Ru4ZrMg [F-43m, #216], biaxial ε∥ = +3%, (001) plane | r2SCAN | lowest Γ-point phonon frequency excluding acoustic modes (imaginary reported as negative): 59.18 1/cm